Within r2SCAN+U+rVV10, PdMn2KBr8 in No. 2 is found to have a conduction-band effective mass of 1.70 m₀. Within r²SCAN, orthorhombic PbSrO3 in No. 62 is found to have a conduction-band effective mass of 0.60 m₀.